Computed values

Formula	Space group	Case	Method	Remark	Result
the gas-phase ion-pair formation e⁻ + LaF2 → LaF⁺ + F⁻ + e⁻	-	-	CCSD(T)//ωB97X-D3(BJ)	not checked against measurements	0 K thermochemical limit for the reaction 8.85 eV
gaseous Mo(PhMe)2	-	10 Pa in 100 Pa of N2	unimolecular rate theory on ωB97M(2)//PBE0-D3(BJ)	the same calculation in ωB97M-V missed its lab check on main-group rates	log10 of the upper limit to the total single-step unimolecular decomposition rate in s⁻¹ at 100 °C -33.4; log10 of the upper limit to the total single-step unimolecular decomposition rate in s⁻¹ at 200 °C -22.0; log10 of the upper limit to the total single-step unimolecular decomposition rate in s⁻¹ at 300 °C -14.6; log10 of the upper limit to the total single-step unimolecular decomposition rate in s⁻¹ at 400 °C -9.4; temperature for an upper-limit total one-step unimolecular decomposition rate of 0.01 s⁻¹ 625 °C
a-SiO$_{2}$ (4.1 OH/nm²)	-	methoxo(methyl)bis(methylcyclopentadienyl)hafnium adsorbed on a full inhibitor layer of butylphosphonic acid (bound by BuPO3H2 + OH* → PC4H10O3* + H2O; 3.4 per nm²), 1.45 nm² periodic slab, gas held at 10 Pa	transition-state theory on r2SCAN+rVV10	not checked against measurements; one patch of a glass that a learned potential made; the slab has a lower form; with estimated vibrations	log10 of the equilibrium fractional coverage by the intact molecule at 250 °C, ignoring reactions -7.1
gas-phase formation of MoO$_{2}$(SiHCl$_{2}$)F and HF from MoO$_{2}$F$_{2}$ and SiH$_{2}$Cl$_{2}$ by silylation	-	-	transition-state theory with Eckart tunneling on PBE0-D3(BJ)//ωB97X-D3(BJ)	not checked against measurements	log10 of the high-pressure-limit rate constant (cm³ molecule⁻¹ s⁻¹) at 100 °C -36.2; log10 of the high-pressure-limit rate constant (cm³ molecule⁻¹ s⁻¹) at 200 °C -31.6; log10 of the high-pressure-limit rate constant (cm³ molecule⁻¹ s⁻¹) at 300 °C -28.5; log10 of the high-pressure-limit rate constant (cm³ molecule⁻¹ s⁻¹) at 400 °C -26.3
monoclinic HfO2	P21/c	Nb on Hf's site, charge -1, spin 1, about C1 symmetry, nucleus: Nb with 7 O at 2.11 to 2.28 Å, part of the defect and with the most spin	DD-PBE0 on HSE06 geometries	transition-metal guests' couplings missed their lab check; much of the isotropic part may be the PAW potential's error; the PAW potential put a test molecule's isotropic part far off; the orbital term is left out, and may be large	⁹³Nb isotropic hyperfine coupling constant -246 MHz
amorphous In-Ga-Zn-O (In:Ga:Zn = 4:1:1)	-	In atom (bonded to 5 O at 2.10 to 2.29 Å), sample 4, generated by quenching, no defect introduced	LAK on r2SCAN geometries	such values missed their lab check, which had only other elements; a learned potential made the glass	quadrupole coupling constant C_Q of ¹¹⁵In 220 MHz
alpha-aluminum(III) oxide	R-3c, rhombohedral	Sb$_\text{Al}$, total magnetic moment 1 μB for q = -1 and 0 μB for q = -2	HSE06	such values missed their lab check	Franck–Condon relaxation energy in charge state -1 after a vertical transition from charge state -2 1.56 eV; S (q = -1, from the q = -2 geometry) 33; effective phonon energy ħΩ in charge state -1, along the -1/-2 configuration coordinate 39 meV; Franck–Condon relaxation energy in charge state -2 after a vertical transition from charge state -1 1.50 eV; S (q = -2, from the q = -1 geometry) 31; effective phonon energy ħΩ in charge state -2, along the -1/-2 configuration coordinate 41 meV
a-InGaZnO$_{4}$ at a low density of 4.75 g/cm³	-	Zn atom (bonded to 4 O; 3.52 Å from the defect) at an O vacancy (charge +2; the missing O was bonded to 1 In, 1 Ga and 1 Zn; nearest metals Zn at 1.7 Å, In at 2.3 Å, Ga at 2.3 Å, Ga at 3.3 Å and Zn at 3.5 Å)	HSE06 on r2SCAN geometries	such values missed their lab check; a learned potential made the glass	QCC C_Q for Zn-67 -33.1 MHz
SiCl$_{2}$F$_{2}$* → SiClF$_{2}$* + Cl* on the Si-terminated Mo$_{3}$Si(110) surface	-	-	rev-vdW-DF2	DFT didn't follow the whole path	Si-Cl bond length in the transition state (breaking bond) 2.13 Å; rigid-slab imaginary frequency at the first-order saddle point, given as a positive number 86 cm^-1; Bader charge on the adsorbate in the transition state (net) -0.28 e; ΔZPE‡ (forward) -0.02 eV
SrNiSn$_{3}$	I4mm, tetragonal	r2SCAN-relaxed structure	r2SCAN + Boltzmann transport with a constant mean free path	this method missed its lab check; the bands' parts of the mean Hall coefficient nearly cancel, so unequal scattering could change even its sign	295 K Hall concentration (unsigned, from the mean Hall coefficient) 6.81 ×10²² cm⁻³; μ$_{Hall}$/ℓ (T = 295 K, MFP ℓ in nm) 0.466 cm² V⁻¹ s⁻¹
the gas-phase reaction AlCl2(NHtBu) → AlCl2(NH2) + Me2C=CH2	-	-	transition-state theory on ωB97M(2)//PBE0-D3(BJ)	not checked against measurements	log10[k∞(200 °C)/s⁻¹] -19.9; log10[k∞(300 °C)/s⁻¹] -13.9; log10[k∞(400 °C)/s⁻¹] -9.7
Ga vacancy with added 2 H near the interface of amorphous SiO$_{2}$ on amorphous InGaZnO$_{4}$	-	z = 2.6 Å into amorphous InGaZnO$_{4}$, with z = 0 at interface 1	r2SCAN	one site in one model; one charge is only metastable; the glass itself may hold the carrier; includes a wider rearrangement of the stack; the same calculation in HSE06 missed its lab check	thermodynamic transition level ε(+3/+2) relative to the valence band maximum of amorphous InGaZnO$_{4}$ -0.05 eV; thermodynamic transition level ε(+2/+1) relative to the valence band maximum of amorphous InGaZnO$_{4}$ -0.88 eV; thermodynamic transition level ε(0/-1) relative to the valence band maximum of amorphous InGaZnO$_{4}$ -0.52 eV